Calculated properties

r2SCAN+rVV10 predicts that a (001)-oriented La2CuScTe5 surface [Cmc21] (terminated by half a plane of La over Te, from the bulk band edges) has an ionization potential (IP) of 3.99 eV.
HSE06 predicts that a (210)-oriented MgHg3Se4 surface [P-43m] (terminated by half a plane of Hg over half a plane of Se, Mg (out of MgHg) and 2 Se, from the bulk band edges) has an ionization potential (IP) of 5.82 eV.
HSE06 predicts that a (100)-oriented Ag2GeTeS2 surface [Imm2] (terminated by Ag2GeTeS2 over Ag2GeTeS2, from the bulk band edges) has an ionization potential (IP) of 5.61 eV.
r2SCAN gives a (10-10)-oriented Mg4Nb2O9 surface [P-3c1] (terminated by Mg2O2 over O, from the bulk band edges) an ionization potential (IP) of 6.25 eV.
r2SCAN+rVV10 gives the (001) surface of Rb4P21I [Cmcm] (ending in half a plane of Rb over 2 P, from the bulk band edges) an ionization potential (IP) of 4.51 eV.
r2SCAN+U predicts that a (100)-oriented orthorhombic Sr2VO4 surface (terminated by O over SrO, from the bulk band edges) (remark: The ionisation energy lies outside the usual range, so it may be wrong) has an ionization potential (IP) of 3.33 eV.
HSE06 predicts that the (0001) surface of Sr3NiNb2O9 [P-3m1] (ending in half a plane of Ni over SrO3, from the bulk band edges) has an ionization potential (IP) of 5.30 eV.
HSE06 gives a (001)-oriented Ba2Si5N8 surface [Pmn21] (terminated by Si over BaN2, from the bulk band edges) an ionization potential (IP) of 3.30 eV.